{"compound": "Hf₃NiN", "space_group": "#63", "method": "optPBE-vdW", "DOS within ~0.2 eV of EF [states/eV per atom]": 0.454}